K₂PdSi₅S₁₂ [P4/nbm] by r2SCAN meta-GGA => shear modulus 7 GPa, Young's modulus E 18 GPa
Th₃Pt₅ [P6̄2m] by r2SCAN meta-GGA => shear modulus 41 GPa, Young's modulus E 112 GPa
CaFe2O4-type CaGa₂O₄ by r2SCAN meta-GGA => shear modulus 103 GPa, Young's modulus E 261 GPa
Ni(NO3)2 [P-1] by r2SCAN+U+rVV10 => shear modulus 24 GPa, Young's modulus E 59 GPa
Li₂BeGeSe₄ [Pmn2₁] by r2SCAN+rVV10 => shear modulus 19 GPa, Young's modulus E 50 GPa
SbTe₅ [C2] by r2SCAN+D4 => shear modulus 10 GPa, Young's modulus E 25 GPa
AlRuO₄ [Cmmm] by r2SCAN meta-GGA => shear modulus 117 GPa, Young's modulus E 299 GPa
Fe₁₀Pt₁₇Al₃ [P1̄] by r2SCAN meta-GGA => shear modulus 76 GPa, Young's modulus E 205 GPa
Y₂GaAlO₆ [P2₁/c] by r2SCAN meta-GGA => shear modulus 108 GPa, Young's modulus E 276 GPa
NdMg₂SbO₆ [R3̄] by r2SCAN meta-GGA => shear modulus 77 GPa, Young's modulus E 194 GPa
Zn₃BN₃ [P6₃/m] by r2SCAN meta-GGA => shear modulus 32 GPa, Young's modulus E 89 GPa
MnSc₂UHfN₅ [Cm] by r2SCAN meta-GGA => shear modulus 116 GPa, Young's modulus E 291 GPa
NiPt [R3̄m] by r2SCAN meta-GGA => shear modulus 86 GPa, Young's modulus E 229 GPa
RuW₅N₆ [I4/mmm] by r2SCAN meta-GGA => shear modulus 214 GPa, Young's modulus E 536 GPa
La2TiTe4Se [Pnma] by r2SCAN+rVV10 => shear modulus 35 GPa, Young's modulus E 88 GPa
CdMn₂FeTe₄ [I4̄2m] by r2SCAN+rVV10 => shear modulus 13 GPa, Young's modulus E 35 GPa
Zr₁₃Pd₁₁Cu₂Pb₁₃ [R3] by r2SCAN meta-GGA => shear modulus 52 GPa, Young's modulus E 135 GPa
Cs₂Zn₃Te₂S₂ [Ima2] by r2SCAN meta-GGA => shear modulus 14 GPa, Young's modulus E 35 GPa
LiCuGa₂O₄ [P3̄m1] by r2SCAN meta-GGA => shear modulus 72 GPa, Young's modulus E 187 GPa
Zr₃Co₄Ge₄ [Immm] by r2SCAN meta-GGA => shear modulus 99 GPa, Young's modulus E 244 GPa
CrCoB₈ [P2₁2₁2] by r2SCAN meta-GGA => shear modulus 202 GPa, Young's modulus E 480 GPa
Dy₃YSe₆ [R3̄] by r2SCAN meta-GGA => shear modulus 21 GPa, Young's modulus E 56 GPa
SrMg₂Al₂N₄ [P4/m] by r2SCAN meta-GGA => shear modulus 83 GPa, Young's modulus E 206 GPa
Na₁₅W₄O₂₀ [P1̄] by r2SCAN+U => shear modulus 42 GPa, Young's modulus E 102 GPa